DFT results

PBEsol predicts that Sc5PS4 (Immm) has a bulk modulus of 108 GPa.
PBEsol predicts that PtRh$_4$Ti$_5$ (P4/mmm, No. 123) has a bulk modulus of 208 GPa.
r2SCAN gives CoFe$_5$Mn$_2$ (P3m1, No. 156) a bulk modulus of 317 GPa.
SevenNet-0+D3(BJ) (machine-learned potential) gives Zn2CdHgTe3Se (Cm) a bulk modulus of 47 GPa.
MACE-MPA-0 (machine-learned potential) gives CrFe$_4$Ir$_4$ (I4/mmm, No. 139) a bulk modulus of 202 GPa.
MACE-MPA-0 (machine-learned potential) gives Ba$_2$Ge$_3$O$_{14}$SiZn$_4$ (Pm, No. 6) a bulk modulus of 83 GPa.
PET-MAD-S 1.6 (machine-learned potential) predicts that BaCd$_2$Rb$_2$S$_2$Se$_2$ (Cm, No. 8) has a bulk modulus of 18 GPa.
PET-MAD-S 1.6 (machine-learned potential) predicts that AlGa$_2$P$_2$Sb (Imm2, No. 44) has a bulk modulus of 67 GPa.
PBEsol gives CoSi$_2$WZr (I$\bar{4}$m2, No. 119) a bulk modulus of 192 GPa.
r2SCAN gives TiW5PtAl (Pmm2) a bulk modulus of 264 GPa.
PET-OMat-S (machine-learned potential) predicts that Hg$_2$Yb (P6/mmm, No. 191) has a bulk modulus of 66 GPa.
PBEsol gives BaPtZn (P6$_3$/mmc, No. 194) a bulk modulus of 60 GPa.
r2SCAN predicts that AlCa$_4$GaIr$_2$Rh$_2$ (C2, No. 5) has a bulk modulus of 92 GPa.
PET-OMat-S (machine-learned potential) gives HfNZr (P3m1, No. 156) a bulk modulus of 152 GPa.
PET-OMat-S (machine-learned potential) predicts that CoIrLaP$_2$ (I$\bar{4}$m2, No. 119) has a bulk modulus of 117 GPa.
PBEsol predicts that Au5Ag4Al (P4/mmm) has a bulk modulus of 144 GPa.
PBEsol predicts that CTeY$_3$ (Cmcm, No. 63) has a bulk modulus of 80 GPa.
PBEsol gives As$_2$BIn$_3$Sb$_2$ (Cm, No. 8) a bulk modulus of 58 GPa.
PET-OMAD-S (machine-learned potential) gives Al$_5$AsSe$_4$ (Immm, No. 71) a bulk modulus of 65 GPa.
MACE-MPA-0 (machine-learned potential) gives Ge$_4$Hf$_3$NbPt$_4$ (Pm, No. 6) a bulk modulus of 193 GPa.
PET-OMat-S (machine-learned potential) gives AuBa$_2$Cu (Amm2, No. 38) a bulk modulus of 23 GPa.
PET-MAD-S 1.6 (machine-learned potential) predicts that Al$_2$Cu$_2$Pt$_3$ (R3m, No. 160) has a bulk modulus of 159 GPa.
PBEsol gives In$_2$Se$_6$Zn$_3$ (R3, No. 146) a bulk modulus of 43 GPa.
rigid-ion Morse (force field) gives Ge$_5$O$_{24}$SiZn$_{12}$ (P1, No. 1) (remark: doubtful: the cell isn't fully relaxed) a bulk modulus of 127 GPa.